YWN3 (yttrium tungsten nitride) [C2/c] was studied in DFT-r2SCAN, where its modulus of rigidity equals 47.5 GPa, its E-modulus equals 117 GPa, its Poisson's ratio (μ) equals 0.23, its ρ_calc equals 6.90 g/cc, its bulk modulus −V(∂P/∂V) equals 57.6 GPa and its universal anisotropy factor AU equals 1.4. intermetallic TiFeNiPt [Pmmm] was studied in DFT-r2SCAN, where its N(EF) with SOC equals 0.34 per eV per atom and its cohesion energy calculated with SO coupling equals 5.30 eV per atom. Within DFT-r2SCAN, LaPd2Au [P4/mmm] is found to have a CIELAB lightness of 73, a redness (a*) of 8, a color parameter b* of -1 and a CIELAB chroma C* of 8. Within DFT-r2SCAN, Na3Y3TeS8 [R-3m] is found to have a ΔE(VB1–VB2) of 0.72 eV.